Crystal, Case, Theory, Result
otherwise H-covered 2×1 surface of diamond(001), "reaction SiH3* → SiH2* + H* (decomposition of an adsorbed fragment; the group's H moves to a surface C atom that is bonded to its site) at the two atoms of one dimer (C-SiH3 and bare C), periodic surface cell, 1.01 nm²", r2SCAN+rVV10, Bader charge of the reacting C atom at the transition state -0.11 e; Bader charge of the reacting Si atom at the transition state 2.47 e; Bader charge of the reacting H atom at the transition state -0.40 e
hydroxylated α-cristobalite SiO2(101) with 4.9 single silanols per nm², "reaction O-Zr(C5H5)(NMe2)2* + O3 → O-Zr(C5H5)(NMe2)(NMeCH2-OOOH)* (oxidant's insertion; following O-H* + ZrCp(NMe2)3 → O-Zr(C5H5)(NMe2)2* + HNMe2; the grafted Zr is bonded to one O of the surface), periodic surface cell, 1.63 nm²", r2SCAN+rVV10, Bader charge of the reacting C atom at the transition state 0.38 e; Bader charge of the reacting H atom at the transition state 0.27 e